DFT results

* amorphous Al2O3 with 7.2 OH per nm², surface Al atom (bonded to 4 O; 3.0 Å below the surface's top heavy atom; one of 4 alike): r2SCAN ΔSCF on r2SCAN+rVV10 geometries (remark: one small patch, and a learned potential made the glass; the surface is metastable, as it has a lower form) Al 2p3/2 core-level shift with respect to the substrate line 0.11 eV, initial-state term of ΔE$_{B}$(Al 2p3/2) relative to the substrate line -0.15 eV, final-state term of ΔE$_{B}$(Al 2p3/2) relative to the substrate peak 0.26 eV
* clean RuAl(110) surface, surface Al atom (bonded to 6 Ru and 2 Al, and to O of the adsorbate; 0.1 Å above the adsorbate-free surface's top heavy atom) beside intact adsorbed acetic acid, coverage 1.00 per nm²: PBEsol ΔSCF on r2SCAN+rVV10 geometries (remark: its lab check passed, but had no case like this) Al 2p3/2 core-level shift with respect to the substrate line 0.66 eV
* bare NiAl(110), surface Al atom (bonded to 6 Ni and 3 Al, and to O of the adsorbate; 0.2 Å above the adsorbate-free surface's top heavy atom; one of 2 alike) beside intact adsorbed CO2, coverage 1.08 per nm²: PBEsol ΔSCF on r2SCAN+rVV10 geometries (remark: its lab check passed, but had no case like this; at best metastable, as a reacted form is lower) Al 2p3/2 core-level shift with respect to the substrate line 0.56 eV